Computed values

Ag self-diffusion along the Σ11 (113)[1-10] symmetric tilt grain boundary in fcc Ag was studied in r2SCAN meta-GGA (remark: this method missed its lab check), where its energy of formation of an Ag vacancy equals 0.77 eV and its formation energy E_f of the Ag self-interstitial defect equals 1.76 eV.